Calculated properties

At the r2SCAN meta-GGA level, an In atom (bonded to 6 O; 3.42 Å from the defect) at interstitial H (charge -1; as H on metal; nearest metals Ga at 1.6 Å, In at 2.7 Å, Ga at 2.7 Å, Ga at 2.9 Å and Zn at 2.9 Å) in low-density a-InGaZnO4 model with ρ = 5.24 g·cm⁻³ (remark: not checked against measurements; a learned potential made the glass; usually not the lowest form at this charge; without the cell's charged background, about 0.2 eV higher per unit of positive charge; with the core hole its sign may differ) shows a ΔEB(In 1s, initial state) with respect to the pristine-film In average of 0.00 eV and an In 1s binding energy shift without final-state effects, relative to the same atom in the absence of the defect of -0.08 eV.
According to HSE06 on r²SCAN geometries, an H atom (of a hydroxyl; nearest O at 0.969 and 2.38 Å; its O has Ga at 1.92 Å (which has 4 O), Ga at 2.22 Å (5 O), In at 2.47 Å (4 O)) at interstitial H (charge -1; as a hydroxyl; nearest metals Ga at 2.4 Å, Ga at 2.5 Å, In at 2.7 Å, Ga at 2.8 Å and In at 3.0 Å) in amorphous In-Ga oxide (In:Ga = 3:1) (remark: such values missed their lab check, which had only other elements; a learned potential made the glass; it may ionize in a larger cell; metals trap two of the electrons, and in HSE06 such forms are almost never as stable as charge +1; includes a lasting rearrangement of the glass) has a nuclear quadrupole coupling constant C_Q of ²H of 0.296 MHz and a quadrupolar asymmetry parameter ηQ of 0.01.
According to rev-vdW-DF2//r²SCAN+rVV10, the etch step *Al + *OH + HF(g) → *Al-F + H2O(g) (HF turning OH into H2O) on AlN(0001), with OH on three in four of the top Al atoms and H2O on the rest (1.00 nm² cell) (remark: not checked against measurements; the polar slab has an unscreened field; the surface is metastable, as it has a lower form) has an energy of reaction between the separated reactants and the separated products of -0.51 eV, a ΔE from separated reactants to adsorbed products, prior to desorption of -0.70 eV and a desorption energy of the volatile product of 0.19 eV.
At the DD-PBE0 level, interstitial H in amorphous In-Zn oxide (In:Zn = 2:1) (remark: a learned potential made the glass; the activation energy is too high, to judge by measurements) shows a standard deviation over samples of the barrier to long-range migration out of the deepest site, charge state +1 of 0.19 eV.
According to r²SCAN+rVV10, the reaction SiCl4(g) → SiCl3* + Cl* (dissociative adsorption) at two bonded surface atoms (bare Si and bare Si) on otherwise hydrogen-terminated Si(110) surface (in-plane supercell area 1.25 nm²) (remark: not checked against measurements) has a precursor-state adsorption energy before reaction (negative = bound) of -0.35 eV and a reaction energy ΔE, separated reactants → product of -2.26 eV.
At the rev-vdW-DF2 level, adsorbed cyclo-C(CHC)CH(O)CHCCHCH on the (10-11) surface of ruthenium (remark: this method missed its lab check) shows a formation energy relative to CH4(g), H2O(g) and H2(g) of 6.80 eV.
According to r²SCAN+rVV10, the reaction Al-O + CH3OH → Al-OCH3 + H-O of one molecule with one Al-O bond in a-Al2O3 (one scissile bond of 2.08 Å selected for a low-lying transition state, with 5 O around the target Al and 3 Al around the leaving O, whose other bonds are at 88° and 125° to it) (remark: a learned potential made the glass; other bonds change too; rough, as the saddle's unstable mode wasn't resolved; the attacked bond doesn't fully break; a higher saddle may lie on the way) has a ΔE_ZPE at the TS (vs. free gas + empty glass) of 0.06 eV.
At the B2GP-PLYP-D3(BJ)//ωB97X-D3(BJ) level, the gas-phase dissociative ionization e⁻ + NiH(dmap) → Ni(dmap) + H⁺ + 2 e⁻ (dmap: 1-dimethylamino-2-propoxo) (remark: not checked against measurements; spin-contaminated; an electronic state is unsure) shows a 0 K thermochemical threshold energy of 16.95 eV.
At the r²SCAN+rVV10 level, a short-circuited NbN(111)/ZnO(0001)/NbN(111) capacitor with a wurtzite film and N-terminated electrodes (d = 8 cation planes, B1-phase NbN strained to be commensurate with the film, one domain, abrupt junctions, P pointing toward higher plane numbers) (remark: not checked against measurements; an electrode reconstructed) shows an out-of-plane polar shift between the cation and anion sublattices at cation layer 1 of 0.65 angstrom, an out-of-plane polar shift between the cation and anion sublattices at cation layer 2 of 0.64 angstrom, an out-of-plane polar shift between the cation and anion sublattices at cation layer 3 of 0.64 angstrom, an out-of-plane polar shift between the cation and anion sublattices at cation layer 4 of 0.63 angstrom, an out-of-plane polar shift between the cation and anion sublattices at cation layer 5 of 0.63 angstrom and an out-of-plane polar shift between the cation and anion sublattices at cation layer 6 of 0.63 angstrom.
At the HSE06 on r²SCAN+rVV10 geometries level, an unsupported (110) nanosheet comprising 3 cationic layers of t-Hf0.5Zr0.5O2 (P42/nmc) (Miller indices referred to a 3.6 × 3.6 × 5.2 Å cell, alternating Hf and Zr planes, clean surface) (remark: not checked against measurements; the film left that phase as it relaxed, and what it became depends on the search) shows a surface excess energy per unit area relative to the parent crystal, averaged over both sides of 1.194 J/m2, a relative energy ΔE referenced to monoclinic P21/c bulk of 776.5 meV per cation and a size of the vacuum-level shift from one face to the other of 0.01 eV.
According to LAK on r²SCAN geometries, an In atom (neighbours O at 2.06, 2.08, 2.15, 2.31 and 2.35 Å; nearest metal Zn at 2.94 Å; 5.23 Å from the defect) at an O vacancy (charge +1; the missing O was bonded to 2 In and 3 Zn; nearest metals Zn at 1.9 Å, In at 2.2 Å, Zn at 2.4 Å, Zn at 2.6 Å and In at 2.6 Å) in amorphous In-Zn oxide (In:Zn = 1:1) (remark: not checked against measurements; a learned potential made the glass; it may ionize in a larger cell; the isotropic part lacks core polarization; this form is never the stable one in HSE06) has a ¹¹⁵In isotropic hyperfine coupling constant of 57.7 MHz, a ¹¹⁵In A-tensor principal value (smallest by absolute value) of 56.7 MHz, a ¹¹⁵In hyperfine coupling tensor principal component (intermediate in magnitude) of 57.1 MHz and a principal value of A(¹¹⁵In) with the largest magnitude of 59.3 MHz.
According to CCSD(T)//ωB97X-D3(BJ), the ionizing collision of an electron with a free SiCl3(NCO) molecule producing SiCl2(NCO) + Cl⁺ + 2e (remark: not checked against measurements) has a 0 K thermochemical threshold energy of 17.67 eV.
At the rev-vdW-DF2 level, the elementary step Ir(CO)3* + * → Ir(CO)2* + CO* on Ir(211) (remark: this method puts whole depositions too far uphill) shows a surface reaction energy ΔE, each adsorbate in its own cell of -0.67 eV.
At the HSE06 on r²SCAN+rVV10 geometries level, tetragonal (P42/nmc) HfO2 with Sc on 12.5% of the cation sites and compensating vacancies on 3.12% of the O sites (stress-free, one quasi-random Hf28Sc4O62 cell) (remark: not checked against measurements; the tetragonal cell is distorted, and is tetragonal only on average) shows a highest occupied state relative to that of the ferroelectric Pca2_1 phase (anion alignment) of -0.03 eV and a conduction-band-minimum shift from the polar Pca21 phase's value, anion-aligned of 0.55 eV.
At the HISS level, N on O's site in amorphous Ga-Zn oxide (Ga:Zn = 5:1) (at an O site originally bonded to Ga at 1.84 Å, Ga at 1.92 Å, Ga at 1.96 Å) (remark: a learned potential made the glass; not checked against measurements, and a related check on crystals missed; one site in one model) shows an energy of reaction of ½N2 with the oxygen vacancy of charge 0 to give a filled site of charge -1 (Fermi level at the bottom of the conduction band, negative if energetically favourable) of -1.60 eV and an energy of reaction of ½N2 with the oxygen vacancy of charge +2 to give a filled site of charge -1 (Fermi level at the bottom of the conduction band, negative if energetically favourable) of -2.58 eV.
At the B3LYP-D4/C-PCM level, the first transition state in the aqueous cleavage of the Ge-H bond of Ge(SiH3)2(OH)-H (a cluster model of SiGe) by HF (3 further explicit waters, etchant at 1 mol/L, associative path; at this point: Ge-F forms and 4 H transfers) shows a germanium–hydrogen separation along the bond to the leaving group of 1.534 angstrom, a magnitude of the imaginary frequency ν‡ of 501 1/cm, a Ge-F distance (forming bond) of 2.245 angstrom and a bond angle between the attacking and departing groups of 82 deg.